First-principles data

Q: What does PBE0-D3(BJ) give for the gas-phase reaction SbH2(NMe2) → SbH3 + MeN=CH2?
A: The magnitude of the transition state's imaginary frequency is 873 cm-1, the C-H distance in the transition state (breaking bond) is 2.042 Å, the Sb-N distance in the transition state (breaking bond) is 2.180 Å and the Sb-H distance in the transition state (forming bond) is 2.122 Å.

Q: What does PBE0-D3(BJ) give for the gas-phase reaction Sr(C5Me5)2 + NH3 → Sr(C5Me5)(NH2) + C5Me5H?
A: The magnitude of the transition state's imaginary frequency is 303 cm-1, the N-H distance in the transition state (breaking bond) is 1.630 Å, the Sr-C distance in the transition state (breaking bond) is 2.946 Å, the C-H distance in the transition state (forming bond) is 1.237 Å and the Sr-N distance in the transition state (forming bond) is 2.430 Å.

Task: estimate the PBE0-D3(BJ) result for the gas-phase reaction GaH2Br → GaH + HBr.
Answer: magnitude of the transition state's imaginary frequency 668 cm-1, Ga-H distance in the transition state (breaking bond) 1.665 Å, Ga-Br distance in the transition state (breaking bond) 2.791 Å and Br-H distance in the transition state (forming bond) 1.765 Å

Task: estimate the PBE0-D3(BJ) result for the gas-phase reaction PI3 + NH3 → PI2(NH2) + HI.
Answer: magnitude of the transition state's imaginary frequency 396 cm-1, N-H distance in the transition state (breaking bond) 1.263 Å, P-I distance in the transition state (breaking bond) 3.884 Å, I-H distance in the transition state (forming bond) 1.912 Å and P-N distance in the transition state (forming bond) 1.780 Å

Q: What does PBE0-D3(BJ) give for the gas-phase reaction RuCl3 + SiH4 → RuHCl2 + SiH3Cl?
A: The magnitude of the transition state's imaginary frequency is 161 cm-1, the Si-H distance in the transition state (breaking bond) is 2.660 Å, the Ru-Cl distance in the transition state (breaking bond) is 2.396 Å, the Ru-H distance in the transition state (forming bond) is 1.567 Å and the Cl-Si distance in the transition state (forming bond) is 2.389 Å.

Q: What does PBE0-D3(BJ) give for the gas-phase reaction Ga(nPr)Cl2 → GaHCl2 + propene?
A: The magnitude of the transition state's imaginary frequency is 784 cm-1, the C-H distance in the transition state (breaking bond) is 1.703 Å, the Ga-C distance in the transition state (breaking bond) is 2.061 Å and the Ga-H distance in the transition state (forming bond) is 1.661 Å.

Task: estimate the PBE0-D3(BJ) result for the gas-phase reaction Sc(tBu)3 → ScH(tBu)2 + Me2C=CH2.
Answer: magnitude of the transition state's imaginary frequency 473 cm-1, C-H distance in the transition state (breaking bond) 1.819 Å, Sc-C distance in the transition state (breaking bond) 2.436 Å and Sc-H distance in the transition state (forming bond) 1.883 Å

Task: estimate the PBE0-D3(BJ) result for the gas-phase reaction W(NtBu)2(OiPr)2 → W(NtBu)2H(OiPr) + Me2CO.
Answer: magnitude of the transition state's imaginary frequency 158 cm-1, C-H distance in the transition state (breaking bond) 1.949 Å, W-O distance in the transition state (breaking bond) 2.287 Å and W-H distance in the transition state (forming bond) 1.773 Å

Task: estimate the PBE0-D3(BJ) result for the gas-phase reaction Ga(NiPr2)3 → GaH(NiPr2)2 + iPrN=CMe2.
Answer: magnitude of the transition state's imaginary frequency 659 cm-1, C-H distance in the transition state (breaking bond) 1.679 Å, Ga-N distance in the transition state (breaking bond) 2.066 Å and Ga-H distance in the transition state (forming bond) 1.704 Å

Q: What does PBE0-D3(BJ) give for the gas-phase reaction Ga(iPr)3 + H2O → Ga(iPr)2(OH) + C3H8?
A: The magnitude of the transition state's imaginary frequency is 1312 cm-1, the O-H distance in the transition state (breaking bond) is 1.208 Å, the Ga-C distance in the transition state (breaking bond) is 2.225 Å, the C-H distance in the transition state (forming bond) is 1.459 Å and the Ga-O distance in the transition state (forming bond) is 2.034 Å.

Task: estimate the PBE0-D3(BJ) result for the gas-phase reaction Ti(nPr)(NMe2)3 → TiH(NMe2)3 + propene.
Answer: magnitude of the transition state's imaginary frequency 122 cm-1, C-H distance in the transition state (breaking bond) 2.016 Å, Ti-C distance in the transition state (breaking bond) 2.507 Å and Ti-H distance in the transition state (forming bond) 1.733 Å

Task: estimate the PBE0-D3(BJ) result for the gas-phase reaction CuEt → CuH + C2H4.
Answer: magnitude of the transition state's imaginary frequency 1146 cm-1, C-H distance in the transition state (breaking bond) 1.581 Å, Cu-C distance in the transition state (breaking bond) 1.951 Å and Cu-H distance in the transition state (forming bond) 1.603 Å